Simulation summary

crystal & symmetry & system & method & work function φ [eV] \\
\hline
(100)-oriented intermetallic Ba2Ag2Sn surface & C2/c & - & r2SCAN+rVV10 & 2.1 \\
(210)-oriented intermetallic MgSn surface & P4/mmm & - & DFT (r2SCAN) & 3.9 \\
(10-10)-oriented AlZr2N MAX phase surface & - & - & DFT (PBEsol) & 3.7 \\
(010)-oriented intermetallic TiV2Cr surface & Immm & - & DFT (r2SCAN) & 4.4 \\
tantalum rhodium phosphide TaRhP & Pnma & (210) slab & DFT (r2SCAN) & 4.5 \\
(10-11)-oriented Chevrel phase Mo6LiSe8 surface & - & - & DFT (r2SCAN) & 5.2 \\
La2C & R-3m & (10-17) surface & DFT (r2SCAN) & 2.4 \\
(011)-oriented intermetallic MoPd3 surface & Pmmn & - & DFT (r2SCAN) & 4.9 \\
Sc3Ni4Ge4 & Immm & (121) surface, no spin & r2SCAN+rVV10 & 4.3 \\
thorium indium carbide Th3In2C & Cmmm & (100) slab & DFT (r2SCAN) & 3.1 \\
Fe4CoB2P & I4/mcm & (102) surface & DFT (r2SCAN) & 4.7 \\
(010)-oriented intermetallic HfCoAl2 surface & Cmcm & spin-unpolarized & DFT (r2SCAN) & 3.5 \\
(11-26)-oriented intermetallic HoMg2Co9 surface & R-3m & - & DFT (r2SCAN) & 3.9 \\
strontium osmium oxide SrOsO3 & Pnma & (001) slab & DFT (r2SCAN) & 4.9 \\
(101)-oriented intermetallic Ti4Al5 surface & I4/mmm & - & DFT (r2SCAN) & 4.1 \\
zirconium zinc oxide Zr4Zn2O & C2/m & (31-1) slab & DFT (r2SCAN) & 3.8 \\
hafnium germanide Hf5Ge3 & I4/mcm & (112) slab & DFT (r2SCAN) & 3.7 \\
bismuth scandium telluride BiSc3Te2 & P63/mmc & (10-16) slab & DFT (r2SCAN) & 3.4 \\
rubidium yttrium sulfide RbY3S4 & R-3m & (01-18) slab & DFT (r2SCAN) & 2.1 \\
V4SiN3 & P63/mmc & (10-10) surface & DFT (PBEsol) & 3.9 \\
(110)-oriented intermetallic Sc4Mg3Cu surface & P4/mmm & - & DFT (r2SCAN) & 3.5 \\
(001)-oriented CaB2C2 surface & I4/mcm & - & r2SCAN+rVV10 & 1.7 \\
LaInO & P4/nmm & (201) surface & DFT (r2SCAN) & 2.6 \\
(11-21)-oriented intermetallic CaAg3Ga2 surface & P6/mmm & - & DFT (r2SCAN) & 3.9 \\